First-principles data

wurtzite ZnO, (0001) film at -3% biaxial strain
functional: r2SCAN+rVV10
average Bader charge per Zn atom: 1.29 e
average Bader charge per O atom: -1.29 e